Simulation summary

bare α-Al2O3(0001), ordered monolayer of the thiol C7H8S (R-SH → RS* + H*, R = benzyl, H* on a surface anion), 5.11 molecules per nm², 2 per cell by rev-vdW-DF2 (remark: not checked against measurements) → reaction energy per molecule relative to the uncoated surface and gas-phase molecules (negative = favorable) -1.78 eV, reaction energy per unit area relative to the uncoated surface and gas-phase molecules (negative = favorable) -9.1 eV/nm²
titanium disilicide (TiSi2) [P6_222], C40 phase, under uniaxial tensile stress along [2-1-10] by r2SCAN meta-GGA → volume strain ε_V in tension at ε = 15% 11.8 %, volume strain ε_V in tension at ε = 17.5% 13.6 %
bare (111) slab of bixbyite-phase Y2O3, surface Y atom (bonded to 5 O, and to O of the adsorbate; 0.8 Å below the adsorbate-free surface's top heavy atom) beside reacted acetylacetone (enol) (split into C5H7O2 (on Y) and H (on O)), surface coverage 0.52 nm⁻² by r2SCAN ΔSCF on r2SCAN+rVV10 geometries (remark: its lab check passed, but had no case like this; its calibration, in a metal, may not carry over; other products may be lower; less sure for a transition metal in a compound) → Y 3d5/2 BE (vs. E_vac of the adsorbate-free surface, one-point calibration to experiment) 161.11 eV
interfacial N dangling bond backed by two Si and one Ga, with F added, in Si3N4 on the polar faces of Al0.25Ga0.75N, 1.3 Å inside a-Si3N4, from interface 1, the metal face (0001) of Al0.25Ga0.75N against Si3N4 by HISS (remark: one site in one model; a lower structure may be missing; the passivant doesn't stay bonded at the defect; the defect moves or rebonds away from this site; the same calculation in HSE06 missed its lab check) → -1/-2 CTL relative to the Al0.25Ga0.75N VBM 1.90 eV
O interstitial in 10:1:1 (In:Ga:Zn) amorphous In-Ga-Zn oxide, avg. over sites by r2SCAN + transition-state theory (remark: a learned potential made the glass; not checked against measurements; it may sooner change its charge at most sites; a lower hop is often missed) → log10 Γ for the lowest-barrier hop of the extra oxide ion, Γ in s⁻¹, q = -2, 100 °C 0.2, log10 Γ for the lowest-barrier hop of the extra oxide ion, Γ in s⁻¹, q = -2, 250 °C 3.8, log10 Γ for the lowest-barrier hop of the extra oxide ion, Γ in s⁻¹, q = -2, 400 °C 5.9
rutile tin dioxide [P4_2/mnm], Cd substituting for Sn (CdSn), net magnetization 1 μB (q = -1), 0 μB (q = -2) by HSE06 hybrid DFT (remark: from an extrapolated curve; such barriers missed their lab check, and real ones can be far lower) → classical hole capture barrier at charge -2 from the configuration coordinate diagram 0.22 eV
threefold-coordinated Si with two C and one O neighbours near the SiO2/3C-SiC(001) interface, 0.8 Å into the 3C-SiC from interface 1, total charge 0, reaction: Si• + HF → Si-F + H by RPBE + transition-state theory with a kT/h prefactor (remark: one path at one site in one model; the released atom ends up bonded, not free; not checked against measurements) → log10 k_f (k_f in s⁻¹, ZPE-corrected) at 125 °C -7.8, log10 k_f (k_f in s⁻¹, ZPE-corrected) at 400 °C 0.9
dimolybdenum carbide (Mo2C) [Pbcn], Fe interstitial defect (Fe_i) by PBEsol on r2SCAN geometries → local magnetic moment on Fe 0 μB
nitrogen-vacancy–oxygen complex near the interface of Si3N4-capped polar GaN, interface 1 between GaN (Ga face, (0001)) and amorphous Si3N4, 1.2 Å into the Si3N4 by HSE06 hybrid DFT (remark: one site in one model) → net spin magnetic moment in charge state +1 0.00 μB, d(O–Si), shortest bond of the O atom, q = +1 1.746 Å, IAO charge of the O atom, charge state +1 -0.81 e
wurtzite aluminum nitride, Pd substituting for Al (PdAl), net magnetization 1 μB (q = +2), 2 μB (q = +1) by DD-r2SCAN → mass-weighted structural difference ΔQ = (Σ m_i ΔR_i²)^½ between charge states +2 and +1 0.98 amu^½ Å, ΔR_max between charge states +2 and +1 0.11 Å
Si at the coincidence interface of Mo(110) with N-terminated WC-type TaN(0001), one solute atom per 1.05 nm², matched at 15:14 surface cells, rotated by 0.4°, TaN strained by 1.4% and -0.7% by DFT (PBEsol) (remark: the same calculation in r2SCAN missed its lab check; an idealized interface, with no sites tried inside the TaN; the fracture surfaces are metastable) → ΔW_sep per solute atom (Rice-Wang), solute on the Mo fracture surface, negative for embrittlement -1.15 eV
reaction Ti(N(CH3)2)2Cl2* → Ti(N(CH3)2)2Cl* + Cl* on Si/Ti-terminated Ti5Si3(0001) by r2SCAN+rVV10//rev-vdW-DF2 (remark: this method puts whole depositions too far uphill; run without spin, with rev-vdW-DF2's change with spin added; the program warned about an electronic state) → ΔE_r (each adsorbed species calculated separately) -1.36 eV
TiAlN2 [I4_1/amd], one B atom captured by the N monovacancy, B in a N vacancy surrounded by 3 Ti and 3 Al, vacancy creation included, B supplied by B2H6 decomposition to H2, removed N to pure N by r2SCAN meta-GGA (remark: not checked against measurements) → energy of solution ΔE_sol (ZPE not included) 3.91 eV, solution energy E_sol including zero-point energy 3.61 eV
the reaction H2* → 2 H* on Si-terminated Mo3Si(110) precovered with 8.9 Cl per nm², 1.35 nm² cell by rev-vdW-DF2 (remark: not checked against measurements) → ΔE_r (each adsorbed species calculated separately) -0.41 eV
monoclinic hafnium oxide, Ni interstitial defect (Ni_i), most stable configuration of each charge state by DD-r2SCAN (remark: not checked against measurements) → minimum principal component of the elastic dipole tensor for q = 0 (positive = expansive) 3.6 eV, middle principal value of the elastic dipole tensor P_ij at q = 0 (positive = expands the crystal) 5.1 eV, P_1 in the 0 charge state (elastic dipole principal values ordered P_1 ≥ P_2 ≥ P_3, positive for dilatation of the crystal) 13.7 eV
amorphous InGaZnO4 (cooled at 270 K/ps), O atom (bonded to 2 In and 1 Ga; to 3 In and 1 Ga without the defect; 2.87 Å from the defect) at an O vacancy with one H 4.6 Å away (charge +1; as H on metal; the missing O was bonded to 1 In and 3 Zn; the metals nearest to the vacant site are Zn at 1.9 Å, Zn at 2.3 Å, In at 2.6 Å, Zn at 2.9 Å and Ga at 3.2 Å) by r2SCAN meta-GGA (remark: not checked against measurements; a learned potential made the glass; includes a lasting rearrangement of the glass; without the cell's charged background, about 0.2 eV higher per unit of positive charge; with the core hole its sign may differ) → initial-state O 1s core-level binding energy shift relative to the O average in the defect-free film -0.16 eV, ΔE_B(O 1s, initial state) with respect to the same site in the defect-free cell -0.55 eV
clean Pt(111), surface Pt atom (bonded to 9 Pt, and to Mo of the adsorbate; 0.2 Å above the adsorbate-free surface's top heavy atom) beside the adsorbed product of the step MoF6 → MoF5* + F*, surface coverage 0.94 nm⁻² by r2SCAN+rVV10 (remark: the program warned about the relaxation's electronic state; the product may have lower forms) → shortest Pt-Pt bond distance 2.78 Å, Pt-Pt bond length (max) 2.92 Å, Pt(surface)-Mo(adsorbate) bond distance 2.46 Å
low quartz (silica), C–F complex (CO–FO), net magnetization 1 μB (q = 0), 0 μB (q = -1) by HISS + one-dimensional multiphonon theory with HSE06 coupling (remark: such values missed their lab check badly, and real capture can be far faster) → electron trapping cross-section at 300 K, direct multiphonon mechanism, trap charge 0 before capture 1.9e-24 cm²
Si(110), with one H on each top Si atom, reaction Si-H* + InMe3 → Si-InMe2* + CH4 (ligand exchange on a hydrogen-ended surface), 1.25 nm² cell by transition-state theory on RPBE//r2SCAN+rVV10 (remark: not checked against measurements) → log10 of the barrier-crossing rate in s⁻¹ per vacant site from the gas phase at 100 °C and 1 Torr -22.1, log10 of the barrier-crossing rate in s⁻¹ per vacant site from the gas phase at 200 °C and 1 Torr -17.4, log10 of the barrier-crossing rate in s⁻¹ per vacant site from the gas phase at 300 °C and 1 Torr -14.3, log10 of the barrier-crossing rate in s⁻¹ per vacant site from the gas phase at 400 °C and 1 Torr -12.1
bare Ru(0001), C atom (bonded to H, 2 C and Pt) of intact adsorbed Pt(MeCp)Me3, coverage 0.99 per nm² by RPBE ΔSCF on r2SCAN+rVV10 geometries (remark: its lab check passed, but had no case like this; partly dissociated, with a bond stretched by over 18%; at best metastable, as a reacted form is lower) → C 1s BE (vs. E_F, one-point calibration to experiment) 283.88 eV
amorphous In-Ga-Zn-O (In:Ga:Zn = 1:2:1), O atom (neighbours Ga at 1.82 Å (which has 4 O), Ga at 1.86 Å (4 O), Zn at 2.05 Å (4 O); 2.8 Å from the defect) at an O vacancy with one H 3.3 Å away (charge -1; as H on metal; the missing O was bonded to 2 Ga and 1 Zn; the metals nearest to the vacant site are In at 1.5 Å, Ga at 1.8 Å, Zn at 2.1 Å, In at 3.2 Å and Ga at 3.3 Å) by r2SCAN meta-GGA (remark: such values missed their lab check; a learned potential made the glass; metals trap two of the electrons, and in HSE06 such forms are almost never as stable as charge +1) → C_Q (e²qQ/h) of ¹⁷O 6.02 MHz, quadrupolar asymmetry 0.21
the reaction Al(Me-amd)I* → Al(Me-amd)* + I* on Al-terminated Ni2Al3(10-11), Me-amd: N,N'-dimethylacetamidinate by optB88-vdW//rev-vdW-DF2 (remark: the same calculation in rev-vdW-DF2 missed its lab check) → activation energy from the adsorbed reactant 0.46 eV
polar orthorhombic (Pca21) Hf0.5Zr0.5O2 with Sn on 6.25% of the cation sites, (111) film at +2% biaxial strain, one quasi-random Hf15Zr15Sn2O64 cell, single domain, axis 1 the long one and 3 along the polarization as counted from fluorite by r2SCAN meta-GGA (remark: not checked against measurements) → stiffness coefficient C44 84 GPa, stiffness coefficient C55 49 GPa, stiffness coefficient C66 102 GPa
reaction Mo((CH3)3CN)2(NH3)* → Mo((CH3)3CNH)((CH3)3CN)(NH2)* on Mo/N-terminated β-Mo2N(001) by harmonic transition-state theory on rev-vdW-DF2 (remark: this method missed its lab check on barriers; the program warned about an electronic state) → log₁₀ of the forward rate constant k_f (s⁻¹) at 200 °C 3.4, log₁₀ of the forward rate constant k_f (s⁻¹) at 300 °C 4.9, log₁₀ of the forward rate constant k_f (s⁻¹) at 400 °C 5.9, log10 of the reverse rate constant in s⁻¹ at 300 °C 2.3
dissociation of TaH3* into TaH2* and H* on N-terminated ε-TaN(10-11) by r2SCAN+rVV10//rev-vdW-DF2 (remark: the same calculation in rev-vdW-DF2 missed its lab check) → activation energy from the adsorbed reactant 0.70 eV
Si3N4 on Si(111), Si atom (bonded to 4 N at 1.66 to 1.82 Å; 2.3 Å from the defect's centre; 4.6 Å into the amorphous Si3N4 from the interface) at interstitial H (charge +1; 3.3 Å into the amorphous Si3N4 from the interface) in a stack by HSE06 ΔSCF (remark: atoms' shifts narrowly missed their lab check; one small model of the interface; the frozen core made Si's shifts 12% too large in test molecules) → Si 2p BE shift vs. the same atom without the defect 1.13 eV
H diffusion along the Σ3(111)[1-10] symmetric tilt GB in fcc Ir by r2SCAN meta-GGA (remark: this method missed its lab check) → solute segregation energy from the preferred site in bulk iridium (negative for binding) -0.01 eV
AbbA CbA-stacked antiparallel heterobilayer of MgCl2 on GaS, site order bottom to top, uppercase = anion, coherently strained layers by HSE06-D3(BJ) on r2SCAN+rVV10 geometries (remark: not checked against measurements) → change in electrostatic potential from the bottom vacuum to the top vacuum 91.4 mV
amorphous In-Ga-Zn-O (In:Ga:Zn = 1:4:1), O atom (bonded to 2 Ga and 1 Zn; to 3 Ga and 1 Zn without the defect; 3.08 Å from the defect) at interstitial H (charge -1; as a hydroxyl; nearest metals Ga at 2.2 Å, Ga at 2.7 Å, Ga at 2.7 Å, Ga at 2.8 Å and In at 3.0 Å) by r2SCAN meta-GGA (remark: such values missed their lab check; a learned potential made the glass; metals trap two of the electrons, and in HSE06 such forms are almost never as stable as charge +1; includes a lasting rearrangement of the glass) → C_Q (e²qQ/h) of ¹⁷O -3.18 MHz, quadrupolar asymmetry 0.33
F-43m InSb host with beryllium incorporated at 6.25% of the indium lattice positions (9.0×10²⁰ cm⁻³), neutral dopants in a periodic supercell, lattice constants fixed at the undoped r2SCAN+rVV10 values, without SOC by HSE06 on r2SCAN geometries (remark: not checked against measurements) → VBM position above E_F in the charged, jellium-compensated undoped cell with the same hole count 0.316 eV
gas-phase ion-pair formation e⁻ + Mo(vtms)(CO)4 → Mo(vtms)(CO)3⁻ (rearranged) + CO⁺ + e⁻, vtms: vinyltrimethylsilane by B2GP-PLYP-D3(BJ)//ωB97X-D3(BJ) (remark: not checked against measurements; a structure keeps a stray imaginary mode) → minimum energy thermochemically required for the reaction at 0 K 13.97 eV
monoclinic ZrO2 [P21/c], vanadium (V, which isn't a vacancy) on Zr's site, charge +2, spin 1/2, about C1 symmetry, nucleus: V with 6 O at 1.71 to 2.35 Å, part of the defect, 2.86 Å from the atom with the most spin by DD-PBE0 on HSE06 geometries (remark: a lower, rearranged state exists) → spin density integrated over the atom's Voronoi cell -0.018 electrons